According to r2SCAN meta-GGA, Hf$_{4}$Cr (I4/m) (in the Hf$_{4}$W lattice) has a density of states within about 0.2 eV of the Fermi energy of 1.180 states/eV per atom.

According to PET-OMAD-S (machine-learned potential), Hf$_{3}$CN$_{2}$ (P$\bar{3}$m1) has an average volume per atom of 11.7 Å^3/atom.

According to HSE12s, W$_{3}$VCN (Imm2) (under biaxial strain of +3% in the (010) plane, other dimensions fixed) has a density of states within about 0.2 eV of the Fermi energy of 0.262 states/eV per atom, a total energy per atom referenced to zero strain of 52.28 meV per atom and an avg. in-plane stress (+ = tension) of 22.37 GPa.

According to r2SCAN+D4, ordered Rb$_{2}$KAu$_{2}$Br$_{0.5}$Cl$_{0.5}$ (Imm2) (remark: doubtful: it includes the strain energy of another functional's geometry) has a ΔH$_{mix}$ relative to Rb$_{6}$Au$_{4}$BrCl (I4/mmm) and K$_{6}$Au$_{4}$BrCl (I4/mmm) of 4.166 meV per atom.

According to HSE06 hybrid DFT, ordered ZnS$_{0.5}$Se$_{0.5}$ (P3m1) (under an applied pressure of 4 GPa) has a calculated lowest direct band-gap energy E$_{dir}$ of 2.887 eV.

According to r2SCAN meta-GGA, MgHg2BeZn2S6 (Cm) has a one-third of the trace of the high-frequency dielectric tensor of 5.847 and a mean long-wavelength refractive index of 2.418.

At the EAM (force field) level, TaWAu8 (Cmmm) shows an average volume per atom of 17.3 Å^3/atom.

According to DFT (PBEsol), In2Al3As4Sb (R3m) has a ΔH$_{f}$ of -0.25 eV atom⁻¹.

At the HSE06 hybrid DFT level, ScGaZnO$_{4}$ (R3m) shows a calculated lowest direct band-gap energy E$_{dir}$ of 4.206 eV.

At the r2SCAN+D3(BJ) level, Zr$_{2}$PbGeS$_{6}$Se$_{2}$ (Cm) (under biaxial strain of +1% in the (100) plane, other dimensions fixed) shows a mean nearest-neighbour distance of 2.392 angstrom, a min. Zr–1NN distance of 2.623 angstrom and a maximum distance from Zr to its first-shell neighbors of 2.882 angstrom.

At the DFT (PBEsol) level, Sr$_{3}$Se$_{2}$Te (P$\bar{3}$m1) (remark: without LO-TO splitting) shows a maximum zone-center phonon frequency (no LO-TO splitting) of 175 1/cm.

According to r2SCAN meta-GGA, BaGa$_{2}$SiIn (Fmm2) has a density of states within about 0.4 eV of the Fermi energy of 0.222 states/eV per atom.